Simulation summary

We ran RPBE+D4 on an P atom replacing Ni at the coincident-lattice interface between orthorhombic Pnma NiSi(010) and two graphene layers (1.13 nm² per solute atom, 4:21 coincidence of surface unit cells, 12.6° in-plane rotation, strain in graphene of 2.4% and 1%) (remark: not checked against measurements; an idealized interface, with no sites tried inside the graphene) and found that its minimum segregation energy over all sites, relative to a substitutional site in bulk NiSi (negative if bound) is -2.87 eV.